Calculated properties

strontium tellurate (010) surface (P2/c), 12.1 Å thin film by PBEsol+D3(BJ) => electron affinity 3.5 eV